Calculated properties

r2SCANh run on SiC (space group P42/mnm), +1.6% biaxial strain in the (001) plane finished: calculated E_g (direct) = 4.105 eV; vs experiment: unstrained SiC (3C, F-43m): smallest direct gap 6.0 eV (298 K)
r2SCAN meta-GGA run on LuCo2BGe (space group I4mm) finished: density = 9.788 g/cm³, average distance from each atom to its closest neighbor = 2.251 Å, unit cell dimension a = 3.686 Å, lattice constant c = 9.395 Å, average distance from the Lu site to its 12 nearest neighbors = 2.845 Å
SCAN+rVV10 run on SnHgS2 (tin mercury sulfide) (space group P3m1) finished: ΔH_f = -0.3 eV atom⁻¹
LAK run on SeIBr (space group P1) finished: calculated band gap = 1.2 eV
DFT-LDA run on BeZnTeSe (space group P1) finished: V/N = 21 Å3/atom
PET-OMat-S (machine-learned potential) run on SnGe5Si2 (space group P3m1) finished: ΔH_f = 0.1 eV atom⁻¹
SOGGA11 run on Hf4ZnGaC2 (hafnium zinc gallium carbide) (space group P-6m2) finished: V/N = 17 Å3/atom
r2SCAN meta-GGA run on Zr5C2N3 (space group P-6m2), constrained to the Nb5C2N3 lattice finished: calculated band gap = 0.0 eV
SevenNet-l3i5 (machine-learned potential) run on Ta-Ti compound Ta4Ti3 (space group P6/mmm) finished: V/N = 18 Å3/atom
DFT-LDA run on NaBrF2 (space group P6_3/mmc), -0.5% uniaxial deformation along [0001] finished: V/N = 17 Å3/atom
HSEsol+SOC run on Ti2PtCuAl2 (space group P-6m2) finished: V/N = 15 Å3/atom
r2SCAN meta-GGA run on Zn2AsN3 (space group Cmc21) finished: V/N = 11 Å3/atom